Computed values

Formula, Space group, Case, Functional, Density of states within about 0.4 eV of the Fermi level [states/eV per atom]
CaLi₂, I4₁/amd, "Na_Ca defect, site fraction 1/8", DFT (PBEsol), 0.700